{"compound": "Co5Ga4Al", "space_group": "P4/mmm", "system": "(101) surface, 11.1-Å-thick slab", "method": "r2SCAN", "remark": "doubtful", "density of electronic states g(E) within roughly 0.2 eV on either side of the Fermi level [states/eV per atom]": 0.388, "near-E_F spin polarization [%]": 14.68, "maximum spin magnetic moment on a single atom [μ_B]": 1.871}
{"compound": "Sc3Pd2Al3Si", "space_group": "P-62m", "method": "r2SCAN+SOC", "density of electronic states g(E) within roughly 0.2 eV on either side of the Fermi level [states/eV per atom]": 0.372}
{"compound": "W2RuIr4Cu", "space_group": "P3m1", "system": "(11-20) surface, 5.5-Å-thick slab", "method": "r2SCAN", "density of electronic states g(E) within roughly 0.2 eV on either side of the Fermi level [states/eV per atom]": 1.010}
{"compound": "GaSn2Sb", "space_group": "I-42d", "method": "PBEsol", "density of electronic states g(E) within roughly 0.2 eV on either side of the Fermi level [states/eV per atom]": 0.052, "G_Hill [GPa]": 22.92, "VRH Young's modulus [GPa]": 58.59, "c11 [GPa]": 65.07, "c12 [GPa]": 34.05, "c13 [GPa]": 32.88}
{"compound": "Hf2ZrRhAu2Al3", "space_group": "Amm2", "system": "(010) surface, 17.4-Å-thick slab", "method": "HSE06", "density of electronic states g(E) within roughly 0.2 eV on either side of the Fermi level [states/eV per atom]": 0.369}
{"compound": "PdNiCu2", "space_group": "R-3m", "system": "(10-10) surface, 5.2-Å-thick slab", "method": "r2SCAN", "density of electronic states g(E) within roughly 0.2 eV on either side of the Fermi level [states/eV per atom]": 0.650, "near-E_F spin polarization [%]": -36.23, "maximum spin magnetic moment on a single atom [μ_B]": 0.870}
{"compound": "TiAl6", "space_group": "C2/m", "system": "(100) surface, 14.2-Å-thick slab", "method": "HSEsol", "density of electronic states g(E) within roughly 0.2 eV on either side of the Fermi level [states/eV per atom]": 0.401}
{"compound": "Mo2AsS2", "space_group": "P21/m", "system": "(110) surface, 11.2-Å-thick slab", "method": "r2SCAN", "density of electronic states g(E) within roughly 0.2 eV on either side of the Fermi level [states/eV per atom]": 0.488}
{"compound": "Ca2Ni2GaC", "space_group": "Immm", "system": "(100) surface, 4.0 Å film", "method": "PBEsol", "density of electronic states g(E) within roughly 0.2 eV on either side of the Fermi level [states/eV per atom]": 1.157}
{"compound": "RhCo3Ni2Al6", "space_group": "C2/m", "system": "(001) surface, 12.2-Å-thick slab", "method": "PBEsol", "density of electronic states g(E) within roughly 0.2 eV on either side of the Fermi level [states/eV per atom]": 0.554, "maximum spin magnetic moment on a single atom [μ_B]": 0.000}
{"compound": "Sc5IrNi4", "space_group": "P4/mmm", "system": "(110) surface, 8.8-Å-thick slab", "method": "HSE06", "density of electronic states g(E) within roughly 0.2 eV on either side of the Fermi level [states/eV per atom]": 0.406}
{"compound": "V4Ru4Ni5", "space_group": "I4/m", "system": "(100) surface, 9.2-Å-thick slab", "method": "PBEsol", "density of electronic states g(E) within roughly 0.2 eV on either side of the Fermi level [states/eV per atom]": 0.982}
{"compound": "BaAg2Ge2", "space_group": "I4/mmm", "system": "(100) surface, 9.1-Å-thick slab", "method": "r2SCAN+SOC", "density of electronic states g(E) within roughly 0.2 eV on either side of the Fermi level [states/eV per atom]": 0.420}
{"compound": "NiGe4", "space_group": "P4/nbm", "method": "vdW-DF-C09", "remark": "doubtful", "density of electronic states g(E) within roughly 0.2 eV on either side of the Fermi level [states/eV per atom]": 0.357}
{"compound": "AuCu4", "space_group": "I4/m", "method": "HISS", "density of electronic states g(E) within roughly 0.2 eV on either side of the Fermi level [states/eV per atom]": 0.211}
{"compound": "MnAu2Ag", "space_group": "I-4m2", "system": "(100) surface, 8.0-Å-thick slab", "method": "HSE06", "remark": "doubtful", "density of electronic states g(E) within roughly 0.2 eV on either side of the Fermi level [states/eV per atom]": 0.337, "near-E_F spin polarization [%]": -32.65}
{"compound": "TiNiSi2", "space_group": "P4/nmm", "system": "(100) surface, 10.7-Å-thick slab", "method": "r2SCAN", "density of electronic states g(E) within roughly 0.2 eV on either side of the Fermi level [states/eV per atom]": 0.661}
{"compound": "Hf4Sb2AsP", "space_group": "P-3m1", "system": "(11-20) surface, 7.6 Å film", "method": "r2SCAN", "density of electronic states g(E) within roughly 0.2 eV on either side of the Fermi level [states/eV per atom]": 0.614}
{"compound": "HfMo2Ga2", "space_group": "P4/mbm", "method": "vdW-DF3-opt1", "density of electronic states g(E) within roughly 0.2 eV on either side of the Fermi level [states/eV per atom]": 0.402}
{"compound": "Au3Ag2", "space_group": "I4/mmm", "system": "(110) surface, 6.1-Å-thick slab", "method": "r2SCAN", "remark": "doubtful", "density of electronic states g(E) within roughly 0.2 eV on either side of the Fermi level [states/eV per atom]": 0.274}
{"compound": "Ta2C", "space_group": "P-31m", "system": "(10-10) surface, 7.8-Å-thick slab", "method": "r2SCAN", "density of electronic states g(E) within roughly 0.2 eV on either side of the Fermi level [states/eV per atom]": 0.524}
{"compound": "Ni3GaTe2", "space_group": "P63/mmc", "system": "2D slab, 1-layer", "method": "r2SCAN+D3(BJ)", "density of electronic states g(E) within roughly 0.2 eV on either side of the Fermi level [states/eV per atom]": 0.573}
{"compound": "Zr3CoNi2Al3", "system": "slab model of the (10-10) surface, approximately 12 Å thick, indexed in the ordered unit cell, with Fe on the outermost Ni sites", "method": "r2SCAN", "remark": "doubtful", "density of electronic states g(E) within roughly 0.2 eV on either side of the Fermi level [states/eV per atom]": 0.672, "near-E_F spin polarization [%]": 5.53, "maximum spin magnetic moment on a single atom [μ_B]": 1.690}
{"compound": "TaMo2S6", "space_group": "Cm", "system": "2D slab, 1-layer", "method": "HISS", "density of electronic states g(E) within roughly 0.2 eV on either side of the Fermi level [states/eV per atom]": 0.190}